- Na3SnAs3 (Cm): HSE06 computed band gap 0.00 eV
- Na3AuH4 (Pmn21): r2SCAN computed band gap 2.26 eV
- Li4FeCrO6 (P1): r²SCAN+U computed band gap 0.99 eV
- C12H16Br2CuN4O2 (P-1): r²SCAN+rVV10 computed band gap 1.20 eV
- La11Ag9Au4 (Cmmm): r2SCAN computed band gap 0.00 eV
- Na3Sr(O2)4 (Fmmm): HSE06 computed band gap 0.00 eV
- CoSbO2Br (P21/m): HSE06 computed band gap 3.33 eV
- Sr2GeAsN (P21/m): HSE06 computed band gap 0.58 eV
- Sr2Fe(PO4)3 (C2/c): HSE06 computed band gap 1.98 eV
- La4Cu2ZnMoO12 (C2/m): r2SCAN computed band gap 1.34 eV
- Nb3Mn5Co3Al (P3m1): r2SCAN computed band gap 0.00 eV
- KZn3F9 (P6/mmm): r2SCAN computed band gap 0.00 eV